Simulation summary

triclinic NaPTeO5 (#2), (10-1) facet, Na termination above O
functional: r²SCAN
surface energy: 0.4 J/m²

orthorhombic SrSmCuS3 (#62), (100) facet, S termination above Sm and S
functional: r²SCAN
surface energy: 0.7 J/m²